Computed values

When substitutional Ag on the Al site in wurtzite aluminum nitride (space group P63mc) (charge +1, spin 3/2, about C3v symmetry, nucleus: Al with 4 N at 1.87 to 1.89 Å, 3.17 Å from the atom with the most spin, mean of 6 alike) is calculated with HSE06, the ²⁷Al quadrupolar coupling constant is -2.99 MHz, the EFG asymmetry parameter η is 0.87, the N↑ − N↓ in the atom's Voronoi cell is 0.003 electrons, the s-projected spin magnetization within the atom's PAW sphere is -0.002 electrons, the p-orbital spin population in the atom's PAW sphere is -0.003 electrons and the atomic d spin population ρd (PAW sphere) is 0.004 electrons.

We ran r²SCAN on HSE06 geometries on an O–La defect pair (O_i–La_Al) in alpha-aluminium oxide (charge -1, spin 1/2, about C1 symmetry, nucleus: Al with 7 O at 1.84 to 2.12 Å, 1.85 Å from the atom with the most spin) (remark: this charge is never the stable one) and found that its ²⁷Al quadrupolar coupling constant is 3.13 MHz and its N↑ − N↓ in the atom's Voronoi cell is -0.006 electrons.